DFT results

Calculations on Y(CN$_{2}$)F (space group #11) with r²SCAN with HSE06 band edges yield a p type limit above valence band of 2.10 eV and a n type limit below conduction band of 0.42 eV.
With r²SCAN with HSE06 band edges, we obtain for InO (space group #139) a p type limit above valence band of 0.70 eV and a n type limit below conduction band of -1.47 eV.
With r²SCAN with HSE06 band edges, we obtain for CeSiO4 (space group I41/amd) (remark: only lower bounds) a p type limit above valence band of 1.40 eV and a n type limit below conduction band of -1.03 eV.
With r²SCAN+rVV10 with HSE06 band edges, we obtain for CuC$_{3}$NH$_{4}$I (space group #2) a p type limit above valence band of -0.10 eV and a n type limit below conduction band of 0.42 eV.
With r²SCAN with HSE06 band edges, we obtain for CuGaTeS (space group #9) a p type limit above valence band of -0.22 eV and a n type limit below conduction band of 0.66 eV.
With r²SCAN with HSE06 band edges, we obtain for Ca$_{2}$HfZrO$_{6}$ (space group #14) a p type limit above valence band of 1.63 eV.
Calculations on Sr$_{7}$Hf(BO$_{3}$)$_{6}$ (space group #148) with r²SCAN with HSE06 band edges yield a p type limit above valence band of 1.83 eV.
Calculations on GaSe (space group P-6m2) with r²SCAN+rVV10 with HSE06 band edges yield a p type limit above valence band of -0.62 eV and a n type limit below conduction band of -0.22 eV.
With r²SCAN+rVV10 with HSE06 band edges, we obtain for BaYCuTe$_{2}$Se (space group #63) a p type limit above valence band of -0.30 eV and a n type limit below conduction band of 0.33 eV.
With r²SCAN+rVV10 with HSE06 band edges, we obtain for Sc$_{3}$GaTe$_{6}$ (space group #36) a p type limit above valence band of -0.27 eV and a n type limit below conduction band of 0.18 eV.
With r²SCAN+rVV10 with HSE06 band edges, we obtain for SbOF$_{3}$ (space group #2) (remark: only lower bounds) a p type limit above valence band of 2.15 eV and a n type limit below conduction band of 1.19 eV.
With r²SCAN with HSE06 band edges, we obtain for InAl3P4 (space group P-43m) a p type limit above valence band of -0.01 eV and a n type limit below conduction band of -0.44 eV.
Calculations on pyrochlore Sc$_{2}$Si$_{2}$O$_{7}$ with r²SCAN with HSE06 band edges yield a p type limit above valence band of 1.21 eV and a n type limit below conduction band of 1.16 eV.
With r²SCAN+rVV10 with HSE06 band edges, we obtain for Na$_{2}$AuSb (space group #63) a p type limit above valence band of -0.58 eV and a n type limit below conduction band of -0.87 eV.
With r²SCAN with HSE06 band edges, we obtain for Cd$_{2}$ZnS$_{3}$ (space group #44) a p type limit above valence band of -0.08 eV and a n type limit below conduction band of -0.64 eV.
With r²SCAN+rVV10 with HSE06 band edges, we obtain for TlBiS$_{2}$ (space group #166) a p type limit above valence band of -0.27 eV and a n type limit below conduction band of -0.16 eV.
With r²SCAN+rVV10 with HSE06 band edges, we obtain for CuGa2AsTe2 (space group I-4m2) a p type limit above valence band of -0.38 eV and a n type limit below conduction band of 0.38 eV.
With r²SCAN with HSE06 band edges, we obtain for InSiO3 (space group P-31m) a p type limit above valence band of 1.35 eV and a n type limit below conduction band of -0.08 eV.
Calculations on K$_{2}$Mg$_{2}$AsP (space group #99) with r²SCAN+rVV10 with HSE06 band edges yield a p type limit above valence band of -0.42 eV and a n type limit below conduction band of -0.19 eV.
Calculations on Ca$_{5}$Ga$_{2}$Sb$_{6}$ (space group #55) with r²SCAN+rVV10 with HSE06 band edges yield a p type limit above valence band of -0.70 eV and a n type limit below conduction band of -0.46 eV.
Calculations on KY3F10 (space group Fm-3m) with r²SCAN with HSE06 band edges (remark: only lower bounds) yield a p type limit above valence band of 0.49 eV and a n type limit below conduction band of 1.20 eV.
With r²SCAN with HSE06 band edges, we obtain for ZnSe a p type limit above valence band of -0.47 eV and a n type limit below conduction band of -0.15 eV.
Calculations on Hg$_{3}$Se$_{2}$Cl$_{2}$ (space group #199) with r²SCAN+rVV10 with HSE06 band edges yield a p type limit above valence band of 0.81 eV and a n type limit below conduction band of 0.11 eV.
Calculations on SrSnF6 (space group Fm-3m) with r²SCAN with HSE06 band edges (remark: only lower bounds) yield a p type limit above valence band of 1.04 eV and a n type limit below conduction band of 1.09 eV.
Calculations on SrSiO$_{3}$ (space group #221) with r²SCAN with HSE06 band edges yield a p type limit above valence band of 0.86 eV and a n type limit below conduction band of 0.51 eV.
Calculations on CaMg3SiN4 (space group I41/a) with r²SCAN with HSE06 band edges yield a p type limit above valence band of 0.98 eV and a n type limit below conduction band of 0.14 eV.
With r²SCAN+rVV10 with HSE06 band edges, we obtain for HgCd$_{3}$Te$_{4}$ (space group #121) a p type limit above valence band of -0.22 eV and a n type limit below conduction band of -0.13 eV.
Calculations on MgCd3Te4 (space group I-42m) with r²SCAN+rVV10 with HSE06 band edges yield a p type limit above valence band of 0.02 eV and a n type limit below conduction band of -0.07 eV.
Calculations on La$_{6}$WO$_{12}$ (space group #148) with r²SCAN with HSE06 band edges yield a p type limit above valence band of 1.17 eV and a n type limit below conduction band of 1.04 eV.
With r²SCAN with HSE06 band edges, we obtain for CaWO$_{4}$ (space group #88) a p type limit above valence band of 1.36 eV.
Calculations on Sr2V2O7 (space group C2/m) with r²SCAN with HSE06 band edges yield a p type limit above valence band of 1.80 eV and a n type limit below conduction band of 1.07 eV.
Calculations on RbLiHfS$_{3}$ (space group #63) with r²SCAN with HSE06 band edges yield a p type limit above valence band of 0.38 eV and a n type limit below conduction band of -0.28 eV.